First-principles data

PdSnS3 (C2/m), electrons by HSE06+SOC => peak τ-scaled power factor σS²/τ at 600 K under the constraint abs(S) ≥ 100 μV K⁻¹ 19 ×10¹⁰ W/(m K² s)
rhombohedral NdNaSe2 (R-3m, No. 166), free holes by HSE06 => largest ratio of power factor to scattering time at room temperature 15 ×10¹⁰ W/(m K² s), largest ratio of power factor to scattering time at 600 K 39 ×10¹⁰ W/(m K² s), largest ratio of power factor to scattering time at 900 K 63 ×10¹⁰ W/(m K² s)
tetragonal GaAgGeSe4 (I-4, No. 82), n-type conduction by HSE06+SOC => peak τ-scaled power factor σS²/τ at room temperature under the constraint abs(S) ≥ 100 μV K⁻¹ 1.7 ×10¹⁰ W/(m K² s), peak τ-scaled power factor σS²/τ at 600 K under the constraint abs(S) ≥ 100 μV K⁻¹ 5.6 ×10¹⁰ W/(m K² s)
cubic uranium dinitride (Fm-3m, No. 225), free holes by HSE06+SOC => largest ratio of power factor to scattering time at room temperature 48 ×10¹⁰ W/(m K² s), largest ratio of power factor to scattering time at 600 K 110 ×10¹⁰ W/(m K² s), largest ratio of power factor to scattering time at 900 K 160 ×10¹⁰ W/(m K² s)